monoclinic MnMo2S2Se4 (space group Cc) by DFT-r2SCAN -> ⟨μ_spin(Mn)⟩ including induced moments 2.58 Bohr magnetons
trigonal Cd2Cs3O6Pa (space group P-3m1) by r2SCAN shifted to the HSE06 gap -> RI (long-wavelength limit) 1.85, high-frequency dielectric constant 3.40, index of refraction at 589 nm 1.90, long-wavelength birefringence 0.037, Δn at 589 nm 0.052, Abbe no. 18